Simulation summary

Within r2SCAN, FrCsAt2 (P4/mmm) is found to have a mean atomic volume of 53.9 Å^3/atom.
VCr3B2 (Fmm2) (+1.6% uniaxial strain along [001], other dimensions held) was studied in PET-OMat-S (machine-learned potential) (remark: without LO-TO splitting), where its highest phonon wavenumber at q = 0 (without LO–TO splitting) equals 633 cm^-1.
CaBiN (Pmmn) was studied in PET-OMAD-S (machine-learned potential), where its bulk modulus B0 equals 53 GPa.
CsRbHCl (R3m) was studied in LC-ωPBE, where its minimum optical phonon frequency ω_min at the Γ point (imaginary modes negative) equals 48.98 cm^-1.
Within PBEsol, V2WNb2 (R-3m) is found to have a ρ(300 K) of 22.3 μΩ cm.
Within HSE12s, Co2LiSn (Fm-3m) (remark: doubtful: a missing or small moment may come from starting with too little spin, or none) is found to have a minimum optical phonon frequency ω_min at the Γ point (imaginary modes negative) of 239.8 cm^-1.
Within PET-OMAD-S (machine-learned potential), CsRbS (R-3m) (remark: without LO-TO splitting) is found to have a highest phonon wavenumber at q = 0 (without LO–TO splitting) of 163 cm^-1.
Experiment gives unstrained AlAs (F-43m) a band gap of 2.17 eV (298 K). Within WC+SOC, wurtzite aluminum arsenide (P63mc) (-3.6% uniaxial strain along [0001], other dimensions held) is found to have a calculated band gap Eg of 1.30 eV.
Within revTPSS, Ta2ZrN3 (Ima2) (on the lattice of Ta2NbN3) is found to have an electronic DOS in a window of about ±0.4 eV centered on the Fermi energy of 0.245 states/eV per atom.
PtSnS2Se2 (Pm) (at 6 GPa) was studied in r2SCAN, where its calculated smallest direct gap equals 0.455 eV.
Within PBEsol, GdSnAl3 (I4mm) is found to have a minimum optical phonon frequency ω_min at the Γ point (imaginary modes negative) of 72.56 cm^-1.
Within LDA, MgCd2S2Se (Imm2) (at 1 GPa) is found to have a mean atomic volume of 24.0 Å^3/atom.
Within PBEsol, Ag3BiSe4 (P-43m) is found to have a bulk modulus B0 of 55 GPa.
Rh2ZnAl (Fm-3m) (+2% uniaxial strain along [001], other dimensions held) was studied in HISS, where its electronic DOS in a window of about ±0.2 eV centered on the Fermi energy equals 0.204 states/eV per atom, its average Fermi velocity equals 10.73 10⁵ m/s, its energy relative to the unstrained structure equals 5.316 meV/atom and its applied uniaxial stress (σ > 0 for tension) equals 6.447 GPa.
SiSO (I212121) was studied in PET-OMAD-S (machine-learned potential), where its mean atomic volume equals 18.3 Å^3/atom.
Within PBEsol, lanthanum scandate (P-6m2) is found to have a bulk modulus B0 of 116 GPa.
Ga3Al3TeSe2S3 (P31m) was studied in HSE06+D3(BJ), where its calculated band gap Eg equals 1.80 eV.
Ag2InGaSe4 (I-42m) was studied in LDA, where its mean atomic volume equals 25.0 Å^3/atom.
Within PBEsol, Pb2HgS2Se (P-3m1) is found to have a mean atomic volume of 24.6 Å^3/atom.
NbMo3S4Se2Te2 (P3m1) was studied in rVV10, where its minimum optical phonon frequency ω_min at the Γ point (imaginary modes negative) equals 15.05 cm^-1.
Ti4InMgC2 (P-6m2) was studied in r2SCAN, where its ρ(300 K) equals 17.7 μΩ cm.
Within PBEsol, LaScNi2Sn2 (P-3m1) (at 2 GPa) is found to have a minimum optical phonon frequency ω_min at the Γ point (imaginary modes negative) of 94.54 cm^-1.
Within PBEsol+DMFT, NbVAu2Al2 (C2/m) is found to have a calculated band gap Eg of 0.00 eV.
Within RS-DDH, MgAl2SiO6 (R-3) is found to have a calculated smallest direct gap of 9.383 eV.